SOGGA predicts that a thin film exposing the (101) face of Ti$_{2}$WSi$_{2}$ (approximately 11 Å thick, indexed in the ordered unit cell, with Hf on the outermost Ti sites) has a D(E) averaged from about 0.2 eV below to about 0.2 eV above E$_{F}$ of 0.515 states/eV per atom. r2SCAN+SOC gives the CaRh$_{2}$B$_{2}$(010) surface [Fddd, #70] (film thickness 6.9 Å) a D(E) averaged from about 0.2 eV below to about 0.2 eV above E$_{F}$ of 0.371 states/eV per atom. r2SCAN meta-GGA gives the Ni$_{6}$Zn$_{2}$C(111) surface [Fm-3m, #225] (film thickness 16.6 Å) a D(E) averaged from about 0.2 eV below to about 0.2 eV above E$_{F}$ of 0.428 states/eV per atom. r2SCAN+D3(BJ) gives a two-dimensional structure of Hf$_{2}$TiSe$_{4}$Te$_{2}$ [Cm, #8] (number of layers: 1) a D(E) averaged from about 0.2 eV below to about 0.2 eV above E$_{F}$ of 0.217 states/eV per atom. GGA-PBEsol gives a thin film exposing the (100) face of Ti$_{5}$Sn (ca. 8 Å thick, outermost titanium exchanged for zirconium) a D(E) averaged from about 0.2 eV below to about 0.2 eV above E$_{F}$ of 1.167 states/eV per atom. r2SCAN meta-GGA gives a two-dimensional structure of MnNiSTe [R3m, #160] (3-layer-thick film) (remark: doubtful) a D(E) averaged from about 0.2 eV below to about 0.2 eV above E$_{F}$ of 0.435 states/eV per atom, a spin polarization P close to the Fermi level of 37.90 % and a maximum site-projected spin moment of 4.102 μB. vdW-DF2 gives a sheet of AgSeO3 [P21/m] (2 layers) a D(E) averaged from about 0.2 eV below to about 0.2 eV above E$_{F}$ of 0.635 states/eV per atom. HSE06 hybrid DFT predicts that a (111)-oriented film of Fr2WBr6 (about 12 Å thick (on the ordered crystal's own axes), with I for the outermost Br) has a D(E) averaged from about 0.2 eV below to about 0.2 eV above E$_{F}$ of 0.789 states/eV per atom. r2SCAN meta-GGA gives the (110) surface of Au2Cu3 [Immm] (8.6 Å film) a D(E) averaged from about 0.2 eV below to about 0.2 eV above E$_{F}$ of 0.318 states/eV per atom. GGA-PBEsol gives the CoCuSn$_{4}$(101) surface [P4/mmm, #123] (film thickness 14.4 Å) a D(E) averaged from about 0.2 eV below to about 0.2 eV above E$_{F}$ of 0.497 states/eV per atom. HSE06 hybrid DFT predicts that the Nb$_{3}$TiC$_{2}$Ge$_{2}$(11-20) surface [P3m1, #156] (film thickness 4.7 Å) has a D(E) averaged from about 0.2 eV below to about 0.2 eV above E$_{F}$ of 0.276 states/eV per atom. GGA-PBEsol gives Zr$_{5}$In [Cmmm, #65] a D(E) averaged from about 0.2 eV below to about 0.2 eV above E$_{F}$ of 1.132 states/eV per atom. HSE06 hybrid DFT predicts that Sr$_{3}$Zn$_{2}$Sn$_{4}$ [C2/m, #12] has a D(E) averaged from about 0.2 eV below to about 0.2 eV above E$_{F}$ of 0.183 states/eV per atom. GGA-PBEsol predicts that the (010) surface of IrCoNiAl3 [Amm2] (8.2 Å film) (remark: doubtful) has a D(E) averaged from about 0.2 eV below to about 0.2 eV above E$_{F}$ of 0.465 states/eV per atom. TM gives the Co$_{2}$AuCuSn$_{4}$(10-10) surface [P-3m1, #164] (film thickness 10.5 Å) a D(E) averaged from about 0.2 eV below to about 0.2 eV above E$_{F}$ of 0.731 states/eV per atom. r2SCAN meta-GGA gives the (10-10) surface of YNiIn [P-62m] (12.7 Å film) a D(E) averaged from about 0.2 eV below to about 0.2 eV above E$_{F}$ of 0.803 states/eV per atom. HSE06 hybrid DFT predicts that the Ti$_{4}$TaRu(110) surface [C2/m, #12] (film thickness 11.6 Å) has a D(E) averaged from about 0.2 eV below to about 0.2 eV above E$_{F}$ of 0.666 states/eV per atom. GGA-PBEsol predicts that the Ti$_{6}$O(010) surface [Cmmm, #65] (film thickness 4.1 Å) has a D(E) averaged from about 0.2 eV below to about 0.2 eV above E$_{F}$ of 1.713 states/eV per atom. GGA-PBEsol predicts that the V$_{2}$Mo$_{3}$(10-11) surface [R-3m, #166] (film thickness 7.2 Å) has a D(E) averaged from about 0.2 eV below to about 0.2 eV above E$_{F}$ of 1.147 states/eV per atom. rMS-RPBEl gives the AuCd-type MoPt(110) surface (film thickness 5.8 Å) a D(E) averaged from about 0.2 eV below to about 0.2 eV above E$_{F}$ of 1.181 states/eV per atom. GAM gives PtPd2Ge4 [R-3m] a D(E) averaged from about 0.2 eV below to about 0.2 eV above E$_{F}$ of 0.375 states/eV per atom. GGA-PBEsol gives ScZrRuGa [P4mm] a D(E) averaged from about 0.2 eV below to about 0.2 eV above E$_{F}$ of 0.357 states/eV per atom, an average Fermi velocity of 3.115 10⁵ m/s, a shear modulus (VRH average) of 59.81 GPa, an E$_{VRH}$ of 155.6 GPa, a c$_{11}$ of 225.9 GPa and a c$_{12}$ of 76.96 GPa. DFT-LDA gives the (001) surface of Rh4InSe8 [F-43m] (15.8 Å film) a D(E) averaged from about 0.2 eV below to about 0.2 eV above E$_{F}$ of 0.497 states/eV per atom. HSE12s gives the C49-TiSi$_{2}$(110) surface (film thickness 13.6 Å) a D(E) averaged from about 0.2 eV below to about 0.2 eV above E$_{F}$ of 0.231 states/eV per atom.